cubic Zr12In2BiAs (Fm-3, No. 202) was studied in PET-MAD-S 1.6 (machine-learned potential), where its speed of sound (longitudinal, polycrystalline) equals 4.632 km/s, its v_t (polycrystal) equals 2.613 km/s and its elastic Debye temperature θ_D equals 307.9 K.
Fe4PtPd (F-43m) was studied in PBEsol, where its speed of sound (longitudinal, polycrystalline) equals 5.403 km/s, its v_t (polycrystal) equals 2.899 km/s and its elastic Debye temperature θ_D equals 417.9 K.
cubic HfFeRhIn (F-43m, No. 216) (lattice fixed to that of HfFeRhAl) was studied in MACE-MPA-0 (machine-learned potential), where its speed of sound (longitudinal, polycrystalline) equals 5.772 km/s, its v_t (polycrystal) equals 2.840 km/s and its elastic Debye temperature θ_D equals 388.9 K.
tetragonal Co2FePd (P4/nmm, No. 129) was studied in PBEsol, where its speed of sound (longitudinal, polycrystalline) equals 5.851 km/s, its v_t (polycrystal) equals 3.024 km/s and its elastic Debye temperature θ_D equals 442.3 K.
Cr2TaZrC4 (P2/m) (on the lattice of Cr2TaNbC4) was studied in r2SCAN, where its speed of sound (longitudinal, polycrystalline) equals 7.992 km/s, its v_t (polycrystal) equals 4.782 km/s and its elastic Debye temperature θ_D equals 726.6 K.
Zr3P4 (I-43d) was studied in SevenNet-l3i5 (machine-learned potential), where its speed of sound (longitudinal, polycrystalline) equals 6.221 km/s, its v_t (polycrystal) equals 2.835 km/s and its elastic Debye temperature θ_D equals 365.8 K.
AgTaO3 (Pm-3m) (on the lattice of KTaO3) was studied in PET-OMat-S (machine-learned potential), where its speed of sound (longitudinal, polycrystalline) equals 5.837 km/s, its v_t (polycrystal) equals 3.040 km/s and its elastic Debye temperature θ_D equals 430.1 K.
Within PBEsol, orthorhombic MoAu5 (Cmmm, No. 65) (remark: not the ground state) is found to have a speed of sound (longitudinal, polycrystalline) of 3.524 km/s, a v_t (polycrystal) of 1.386 km/s and an elastic Debye temperature θ_D of 182.4 K.
Within MACE-MPA-0 (machine-learned potential), cubic perovskite RbCdCl3 is found to have a speed of sound (longitudinal, polycrystalline) of 3.415 km/s, a v_t (polycrystal) of 1.786 km/s and an elastic Debye temperature θ_D of 192.1 K.
cubic LaAu4Ag (F-43m, No. 216) was studied in PET-OMat-S (machine-learned potential), where its speed of sound (longitudinal, polycrystalline) equals 3.021 km/s, its v_t (polycrystal) equals 1.185 km/s and its elastic Debye temperature θ_D equals 145.4 K.
Within HSE12s, L12-ordered AgCu3 is found to have a speed of sound (longitudinal, polycrystalline) of 4.143 km/s, a v_t (polycrystal) of 2.074 km/s and an elastic Debye temperature θ_D of 289.8 K.
Within PET-OMat-S (machine-learned potential), cubic Na2LiNiH6 (Fm-3m, No. 225) is found to have a speed of sound (longitudinal, polycrystalline) of 6.161 km/s, a v_t (polycrystal) of 3.780 km/s and an elastic Debye temperature θ_D of 599.0 K.
cubic Ti6Al2O (Fm-3m, No. 225) was studied in SevenNet-0 (machine-learned potential), where its speed of sound (longitudinal, polycrystalline) equals 6.738 km/s, its v_t (polycrystal) equals 2.754 km/s and its elastic Debye temperature θ_D equals 376.1 K.
KLi3Ta4O12 (Im-3) was studied in SevenNet-l3i5 (machine-learned potential), where its speed of sound (longitudinal, polycrystalline) equals 5.997 km/s, its v_t (polycrystal) equals 3.730 km/s and its elastic Debye temperature θ_D equals 543.4 K.
Within LDA, cubic Ba4Fe (Pm-3m, No. 221) (remark: doubtful) is found to have a speed of sound (longitudinal, polycrystalline) of 2.399 km/s, a v_t (polycrystal) of 1.266 km/s and an elastic Debye temperature θ_D of 125.2 K.
orthorhombic V2Mn2FeAl (Cmcm, No. 63) was studied in PBEsol, where its speed of sound (longitudinal, polycrystalline) equals 6.998 km/s, its v_t (polycrystal) equals 3.618 km/s and its elastic Debye temperature θ_D equals 526.6 K.
cubic Fe8Co4PbGe3 (P-43m, No. 215) was studied in SevenNet-l3i5 (machine-learned potential), where its speed of sound (longitudinal, polycrystalline) equals 4.168 km/s, its v_t (polycrystal) equals 1.743 km/s and its elastic Debye temperature θ_D equals 253.3 K.
Within SevenNet-l3i5 (machine-learned potential), Hf3Pt (Pm-3n) (on the lattice of Ti3Pt) is found to have a speed of sound (longitudinal, polycrystalline) of 5.170 km/s, a v_t (polycrystal) of 2.009 km/s and an elastic Debye temperature θ_D of 268.9 K.
Within PET-OMat-S (machine-learned potential), CoPd7 (Fm-3m) is found to have a speed of sound (longitudinal, polycrystalline) of 4.492 km/s, a v_t (polycrystal) of 2.157 km/s and an elastic Debye temperature θ_D of 293.6 K.
cubic HfSTe (F-43m, No. 216) was studied in PBEsol, where its speed of sound (longitudinal, polycrystalline) equals 3.044 km/s, its v_t (polycrystal) equals 1.662 km/s and its elastic Debye temperature θ_D equals 184.5 K.
cubic ordered Hf0.5Ti0.5Cl3 (Fm-3m, No. 225) was studied in SevenNet-l3i5 (machine-learned potential), where its speed of sound (longitudinal, polycrystalline) equals 4.828 km/s, its v_t (polycrystal) equals 2.601 km/s and its elastic Debye temperature θ_D equals 277.7 K.
Within PBEsol, orthorhombic PuGe (Pnma, No. 62) is found to have a speed of sound (longitudinal, polycrystalline) of 3.035 km/s, a v_t (polycrystal) of 1.579 km/s and an elastic Debye temperature θ_D of 187.5 K.
Within HSE06, CoIn (Pm-3m) (remark: doubtful) is found to have a speed of sound (longitudinal, polycrystalline) of 2.635 km/s, a v_t (polycrystal) of 0.773 km/s and an elastic Debye temperature θ_D of 101.0 K.
Within SevenNet-l3i5 (machine-learned potential), cubic MgZrNi4 (F-43m, No. 216) is found to have a speed of sound (longitudinal, polycrystalline) of 5.791 km/s, a v_t (polycrystal) of 2.731 km/s and an elastic Debye temperature θ_D of 384.1 K.